Q: What does r²SCAN ΔSCF on r²SCAN+rVV10 geometries give for a surface Ni atom (bonded to 5 Si, and to Ta of the adsorbate; level with the adsorbate-free surface's top heavy atom) beside reacted Ta(NMe2)5 (split into C8H24N4Ta (on Ni and Si) and C2H6N (on Ni and Si)) on clean (010) face of orthorhombic NiSi (Pnma, shortest axis b) (θ = 0.44 nm⁻²) (remark: its lab check passed, but had no case like this; the thin slab distorts; the surface is metastable, as it has a lower form; its calibration, in a metal, may not carry over; other products may be lower)?
A: The Ni 2p3/2 core-level binding energy relative to E$_{F}$ (calibrated against one experimental peak) is 853.36 eV.